PBE gives Pt on Ru(0001) at 300 °C and 3000 Pa with −2% applied strain (remark: counted from water less hydrogen) an energy of oxygen in the adsorbed state of 1.96 eV.